HSE06 predicts that In on the Hf site (In$_{\mathrm{Hf}}$) in monoclinic HfO$_{2}$ (P2$_{1}$/c) (charge +1, spin 1, about C1 symmetry, nucleus: O with 2 Hf at 2.14 to 2.29 Å and 1 In at 2.21 Å, with the most spin) (remark: a lower, rearranged state exists) has a p-orbital spin population in the atom's PAW sphere of 0.672 electrons. HSE06 predicts that a N antisite on the Al site (N$_{\mathrm{Al}}$) in wurtzite AlN (charge +3, spin 1/2, about Cs symmetry, nucleus: N with 3 Al at 1.88 to 1.91 Å, with the most spin) has a p-orbital spin population in the atom's PAW sphere of 0.523 electrons. HSE06 gives an oxygen divacancy (V$_{\mathrm{O}}$–V$_{\mathrm{O}}$) in HfZrO$_{4}$ (Pc) (polar orthorhombic phase, Hf and Zr in alternate (001) planes, charge +1, spin 1/2, on the O site with 1 Hf and 2 Zr at a mean 2.11 Å and the O site with 2 Hf and 2 Zr at a mean 2.19 Å, about C1 symmetry, nucleus: O with 2 Zr at 2.11 to 2.24 Å and 2 Hf at 2.20 to 2.24 Å, 4.54 Å from the atom with the most spin) a p-orbital spin population in the atom's PAW sphere of 0.015 electrons. HSE06 predicts that As on the Si site (As$_{\mathrm{Si}}$) in β-Si$_{3}$N$_{4}$ (charge 0, spin 1/2, about Cs symmetry, nucleus: N with 2 Si at 1.68 to 1.71 Å and 1 As at 1.93 Å, 1.93 Å from the atom with the most spin, mean of 2 alike) (remark: this charge is never the stable one) has a p-orbital spin population in the atom's PAW sphere of 0.141 electrons.